- alpha-Al₂O₃ (space group R3̄c), C-Si pair (CO–SiAl), charge -1, atom: Al with 1 C at 1.86 Å and 5 O at 1.89 to 2.06 Å, 1.9 Å from the defect: HSE06 ΔSCF on r2SCAN geometries (remark: such values missed their lab check, which had only other elements) Al 2p core-level binding energy shift from the defect-free crystal -1.74 eV
- Al1 N1, Ga-H pair (Ga_Al–Hᵢ), charge +1, atom: Al with 4 N at 1.83 to 2.09 Å and 3 Al at 2.58 to 2.59 Å, 2.0 Å from the defect: PBEsol ΔSCF on r2SCAN geometries (remark: such values missed their lab check, which had only other elements) Al 2p core-level binding energy shift from the defect-free crystal 0.87 eV
- amorphous Al2O3 on amorphous SiO2, Al atom (bonded to 4 O at 1.71 to 1.82 Å; 2.8 Å from the defect's centre; 3.0 Å into the amorphous Al2O3 from the interface) at an O vacancy with added H (charge +1; 0.3 Å into the amorphous Al2O3 from the interface) in a stack: r2SCAN ΔSCF on HSE06 geometries (remark: atoms' shifts narrowly missed their lab check; one small model of the interface; includes a wider rearrangement of the stack; the frozen core made Al's shifts 12% off in test molecules) Al 2p binding energy shift with respect to the same atom without the defect 1.32 eV